Simulation summary

formula  space group  case  method  remark  work function [eV]
FeB-type TiSi  Pnma  (110) surface, 9.5 Å film  vdW-DF-cx  -  3.93
Ti6CN2  P42/mnm  (001) surface, 18.2 Å film  r2SCAN+D3(BJ)-ATM  -  3.03
tetragonal Ir4 Ni5  #139  (110) face, 5.5 Å film  vdW-DF2  -  5.06
Hf2 Se7 Te1 Ti2  -  neutral V_Se center (site 3 of 7) in a sheet, 36-atom cell  DFT-r2SCAN  -  5.06
La2RuPd  Fm-3m  (110) surface, 5.0 Å film  optB88-vdW  -  2.85
tetragonal In1 La1 O1  #129  (100) face, 8.1 Å film  DFT-r2SCAN  -  2.82
rhombohedral Hf6 N1 O1  #148  (11-20) face, 11.0 Å film  r2SCAN+D3(BJ)  -  3.38
monoclinic S2 Sn1 Te2 W1  #8  freestanding sheet, 3 layers  DFT-r2SCAN  doubtful  5.42
tetragonal Au3 Bi1 Mg2  #123  (101) face, 6.3 Å film  optB88-vdW  -  4.02
monoclinic Ru1 Ta1 Ti4  #12  (010) face, 8.9 Å film  DFT-r2SCAN  -  4.48
monoclinic Nb2 S8 Sn1 Ti1  #5  freestanding sheet, 1 layer  DFT (LDA)  -  5.63
monoclinic Pt2 Rh2 Ti3  #12  (001) face, 6.3 Å film  SG4  -  4.42
Mg2YGa4  C2/c  (001) surface, 14.4 Å film  DFT-r2SCAN  -  3.84
orthorhombic Ca1 Sr5 Zn6  #65  (010) face, 8.0 Å film  AM05  -  1.29
B4 Sc1 V1  -  thin (11-20)-oriented layer, about 8 Å thick, with Y for the outermost Sc  DFT-HSE06  -  3.79
orthorhombic Al6 Co1 Ga2  #71  (001) face, 12.4 Å film  DFT-r2SCAN  doubtful: the k-mesh, or the interpolation on it, may be too coarse  4.55
Ni2AgSi  -  (110) film, about 8 Å thick (on the ordered crystal's own axes), with Zn for the outermost Ag  SOGGA  -  4.61
tetragonal Cu1 Ta1 Ti1  #129  (100) face, 4.8 Å film  HSEsol  -  3.68
ScPdNiGa  F-43m  (110) surface, 4.3 Å film  r2SCAN-L  -  3.53
trigonal Co2 Hf3 Ni1 Si3  #156  (11-20) face, 3.9 Å film  r2SCAN+rVV10  -  3.53
monoclinic As1 Au1 Sn1  #5  (100) face, 13.3 Å film  DFT-HSE06  doubtful  4.99
monoclinic Cl1 Cu1 I1  #12  freestanding sheet, 1 layer  TM  doubtful  5.64
orthorhombic As2 La3 P1  #71  (001) face, 19.3 Å film  DFT-PBEsol  -  3.53
tetragonal Ge1 Sb1 Ta1  #129  (100) face, 7.4 Å film  DFT-PBEsol  -  4.46